{"compound": "CsLuO2", "space_group": "R32", "method": "r2SCAN meta-GGA", "density [g/cm³]": 6.18, "energy above competing phases [meV/atom]": 26, "cohesive energy [eV/atom]": 5.51, "expt.": "CsLuO2 (phase not stated): density = 7.8 g/cm³"}
{"compound": "Ba2CdAs2", "space_group": "Cmc2_1", "method": "r2SCAN meta-GGA", "density [g/cm³]": 5.42, "energy above competing phases [meV/atom]": -70, "cohesive energy [eV/atom]": 3.34}
{"compound": "ordered Na0.5Li0.5GaTe2", "space_group": "C2/c", "method": "r2SCAN+rVV10", "density [g/cm³]": 4.71, "energy above competing phases [meV/atom]": 70, "cohesive energy [eV/atom]": 3.00}
{"compound": "NaBO2", "space_group": "P21/c", "method": "r2SCAN meta-GGA", "density [g/cm³]": 2.48, "energy above competing phases [meV/atom]": 35, "cohesive energy [eV/atom]": 5.64, "expt.": "NaBO2 (hexagonal, R-3c): density = 2.464 g/cm³"}
{"compound": "MoNi4", "space_group": "I4/m", "method": "r2SCAN meta-GGA", "density [g/cm³]": 9.70, "energy above competing phases [meV/atom]": 6, "cohesive energy [eV/atom]": 4.89, "states at Fermi level [per eV per atom]": 1.06}
{"compound": "Ti2B2C", "space_group": "P-6m2", "method": "r2SCAN meta-GGA", "density [g/cm³]": 4.53, "cohesive energy [eV/atom]": 6.64, "states at Fermi level [per eV per atom]": 0.421}
{"compound": "CdPo", "space_group": "F-43m", "method": "r2SCAN+rVV10", "density [g/cm³]": 7.08, "energy above competing phases [meV/atom]": -179, "cohesive energy [eV/atom]": 2.19, "states at Fermi level [per eV per atom]": 0.00, "expt.": "density = 7.2 g/cm³ (sphalerite)"}
{"compound": "CaGa7", "space_group": "Fm-3m", "method": "DFT (PBEsol)", "density [g/cm³]": 5.88, "states at Fermi level [per eV per atom]": 0.40}
{"compound": "MgSnN2", "space_group": "Pna21", "method": "r2SCAN+rVV10", "density [g/cm³]": 5.14, "energy above competing phases [meV/atom]": -141, "cohesive energy [eV/atom]": 4.28}
{"compound": "NaCu2TaS4", "space_group": "P-42m", "method": "r2SCAN+rVV10", "density [g/cm³]": 4.03, "cohesive energy [eV/atom]": 4.63}
{"compound": "SrHg3", "space_group": "P4/mbm", "method": "r2SCAN+rVV10", "density [g/cm³]": 10.63, "energy above competing phases [meV/atom]": 46, "cohesive energy [eV/atom]": 1.48, "states at Fermi level [per eV per atom]": 0.48}
{"compound": "LuPaPt4", "space_group": "I4mm", "method": "r2SCAN meta-GGA", "density [g/cm³]": 17.19, "energy above competing phases [meV/atom]": -12, "cohesive energy [eV/atom]": 6.79, "states at Fermi level [per eV per atom]": 0.39}
{"compound": "ZrGe2F6", "space_group": "C2/m", "method": "r2SCAN+D4", "density [g/cm³]": 4.07, "states at Fermi level [per eV per atom]": 0.012}
{"compound": "Cs3Tl5", "space_group": "C2/c", "method": "r2SCAN+rVV10", "density [g/cm³]": 6.97, "energy above competing phases [meV/atom]": 39, "cohesive energy [eV/atom]": 1.93, "states at Fermi level [per eV per atom]": 0.28}
{"compound": "LiCu2TaS4", "space_group": "P-42m", "method": "r2SCAN meta-GGA", "density [g/cm³]": 4.03, "energy above competing phases [meV/atom]": 16, "cohesive energy [eV/atom]": 4.57}
{"compound": "LaRuIrBe2", "space_group": "I-4m2", "method": "r2SCAN meta-GGA", "density [g/cm³]": 8.97, "energy above competing phases [meV/atom]": 116, "cohesive energy [eV/atom]": 5.45, "states at Fermi level [per eV per atom]": 0.25}
{"compound": "Li3Sn", "space_group": "R-3m", "method": "r2SCAN meta-GGA", "density [g/cm³]": 3.23, "energy above competing phases [meV/atom]": -4, "cohesive energy [eV/atom]": 2.43, "states at Fermi level [per eV per atom]": 0.15}
{"compound": "MgZnSi", "space_group": "F-43m", "method": "HSE06 hybrid DFT", "density [g/cm³]": 3.45, "energy above competing phases [meV/atom]": 70}
{"compound": "Ca2InSbSe4", "space_group": "Cmmm", "method": "rev-vdW-DF2", "density [g/cm³]": 4.94, "energy above competing phases [meV/atom]": 32, "states at Fermi level [per eV per atom]": 0.01}
{"compound": "ThHg", "space_group": "P4/mmm", "method": "r2SCAN meta-GGA", "density [g/cm³]": 13.28, "energy above competing phases [meV/atom]": 1, "cohesive energy [eV/atom]": 3.49, "states at Fermi level [per eV per atom]": 0.88}
{"compound": "LiPtAlGe", "space_group": "F-43m", "method": "r2SCAN meta-GGA", "density [g/cm³]": 8.76, "energy above competing phases [meV/atom]": 165, "cohesive energy [eV/atom]": 4.24, "states at Fermi level [per eV per atom]": 0.21}
{"compound": "VMo2SiC", "space_group": "Cmcm", "method": "r2SCAN meta-GGA", "density [g/cm³]": 7.48, "energy above competing phases [meV/atom]": 104, "cohesive energy [eV/atom]": 6.01, "states at Fermi level [per eV per atom]": 0.75}
{"compound": "TaSbO4", "space_group": "P-1", "method": "r2SCAN meta-GGA", "density [g/cm³]": 7.41, "cohesive energy [eV/atom]": 6.06, "expt.": "TaSbO4 (stibiotantalite, Pna21): density = 7.5 g/cm³"}
{"compound": "CsAu", "space_group": "Pm-3m", "method": "r2SCAN+rVV10", "density [g/cm³]": 7.45, "cohesive energy [eV/atom]": 2.61, "expt.": "density = 7.065 g/cm³ (CsCl type)"}